Computed values

Crystal  Space group  Method  V/N [Å³ per atom]
Al7 Ge13 Si4 Te8  No. 156  optB86b-vdW  26.6
MgHg2CdSe4  I-42m  r²SCAN+rVV10  28.1
N4 P2 Sb1  No. 160  r²SCAN+rVV10  13.9
Cd1 Ge2 Li4 Se5 Te2  No. 9  r²SCAN+rVV10  25.8